crystal	case	method	remark	reaction energy of filling the O vacancy (negative if favourable) (from ½Cl2, charge 0 when empty and +1 when filled, Fermi level at the conduction band minimum) [eV]
single Cl-for-O substitution in an amorphous oxide with cation composition In:Ga:Zn = 1:3:2	on the oxygen site formerly bound to gallium at 1.79 Å, zinc at 1.94 and 2.10 Å and indium at 2.41 Å	HSE06	a learned potential made the glass; not checked against measurements; one site in one model; includes a lasting rearrangement of the glass	-0.29